Within r2SCAN+D3(BJ)+SOC, a neutral H interstitial in Ga6PtSr (space group P4/mmm) (32-atom cell, from the pure elements) (remark: doubtful: it includes the strain energy of another functional's geometry) is found to have an E_f of 0.45 eV.

ordered InSb0.25P0.75 (space group P-43m) was studied in MACE-MPA-0 (machine-learned potential), where its average volume per atom equals 28.9 A^3/atom.

TaNbMo2C2 (space group P3m1) was studied in DFT-r2SCAN, where its electronic DOS in a window of about ±0.4 eV centered on the Fermi energy equals 0.370 states/eV per atom.

The (110) face of GaCuPdIr (space group F-43m) (6.3 Å film) was studied in r2SCAN+SOC, where its electronic DOS in a window of about ±0.2 eV centered on the Fermi energy equals 0.673 states/eV per atom.